Crystal  Space group  System  Functional  Result
orthorhombic SrZrSe3  Pnma, orthorhombic  electron carriers  HSE06 with spin–orbit coupling  Seebeck coefficient at 600 K (doping 1e+18 per cm³) -527 μV/K; Seebeck coefficient at 600 K (doping 1e+19 per cm³) -333 μV/K; Seebeck coefficient at 600 K (doping 1e+20 per cm³) -154 μV/K; Seebeck coefficient at 600 K (doping 1e+21 per cm³) -35 μV/K
sulvanite-type Cu3TaS4  -  -  r2SCAN meta-GGA  largest shear thickness coupling k2 0.9 %; largest clamped film e31f 0.13 C/m²; largest harvesting figure 0.3 GPa
monoclinic NaNd2RuO6  P21/c, monoclinic  temperature: 600 K  r2SCAN meta-GGA  frequency below which heat is carried in 100 nm grains (50%) 56 cm-1; frequency below which heat is carried in 100 nm grains (90%) 271 cm-1
M'-ErTaO4  -  -  r2SCAN meta-GGA  mean on site force constant (Er) 225 N/m; mean on site force constant (Ta) 595 N/m; mean on site force constant (O) 239 N/m
monoclinic SrTeSe2  Pm, monoclinic  -  r2SCAN+rVV10 and r2SCAN  elastic constant (C11) 47.5 GPa; elastic constant (C12) 15.8 GPa; elastic constant (C13) 16.9 GPa; elastic constant (C22) 84.0 GPa; elastic constant (C23) 30.3 GPa; elastic constant (C33) 57.2 GPa
orthorhombic In4Te3  Pnnm, orthorhombic  electron carriers  HSE06 with spin–orbit coupling  Seebeck coefficient at 600 K (doping 1e+18 per cm³) -396 μV/K; Seebeck coefficient at 600 K (doping 1e+19 per cm³) -245 μV/K; Seebeck coefficient at 600 K (doping 1e+20 per cm³) -156 μV/K; Seebeck coefficient at 600 K (doping 1e+21 per cm³) -54 μV/K
CuGaGeTe4  I-4  -  r2SCAN+rVV10  nearest neighbours (Cu–Te) 2.58 Å; nearest neighbours (Ge–Te) 2.62 Å; nearest neighbours (Ga–Te) 2.64 Å
NaCl-type PrBi  -  free holes  HSE06 hybrid DFT  highest power factor over relaxation time (300 K) 0.51 ×10¹⁰ W/(m K² s); highest power factor over relaxation time (600 K) 2.1 ×10¹⁰ W/(m K² s); highest power factor over relaxation time (900 K) 5.4 ×10¹⁰ W/(m K² s)
tetragonal Hg2SnSiP4  I-4, tetragonal  -  r2SCAN meta-GGA  isochoric specific heat at 298 K 0.263 J/(g K)
trigonal MoSeS  P-3m1, trigonal  -  r2SCAN+rVV10 and r2SCAN  strongest infrared line 352 cm-1; strongest infrared line's intensity 41.7 km/mol; total infrared intensity 62.6 km/mol; highest polar longitudinal frequency 441 cm-1
Ba4SnF10  I4/m  electrons  HSE06 with spin–orbit coupling  Seebeck coefficient at 600 K (doping 1e+18 per cm³) -703 μV/K; Seebeck coefficient at 600 K (doping 1e+19 per cm³) -505 μV/K; Seebeck coefficient at 600 K (doping 1e+20 per cm³) -308 μV/K; Seebeck coefficient at 600 K (doping 1e+21 per cm³) -119 μV/K
hexagonal ZnO  P63mc, hexagonal  temperature: 300 K  r2SCAN meta-GGA  frequency below which heat is carried (50%) 78 cm-1; frequency below which heat is carried (90%) 160 cm-1
orthorhombic Ba4Mn3O10  Cmce, orthorhombic  -  r2SCAN+U  highest phonon frequency 746 cm-1; mean phonon frequency 320 cm-1; Debye temperature of the mean phonon frequency 614 K; widest phonon gap 0 cm-1; zero point energy 59.6 meV/atom; isochoric specific heat at 298 K 0.387 J/(g K)
V2(PO4)3  P-1  -  r2SCAN+U  mean phonon frequency (V) 338 cm-1; mean phonon frequency (P) 624 cm-1; mean phonon frequency (O) 507 cm-1
MnCrVSe4  Cm  at 600 K  r2SCAN meta-GGA  frequency below which heat is carried (50%) 55 cm-1; frequency below which heat is carried (90%) 118 cm-1
Ba2CuAuO4  P4/mmm  -  r2SCAN meta-GGA  rms displacement along one axis at 298 K (Ba) 0.082 Å; rms displacement along one axis at 298 K (Cu) 0.076 Å; rms displacement along one axis at 298 K (Au) 0.101 Å; rms displacement along one axis at 298 K (O) 0.105 Å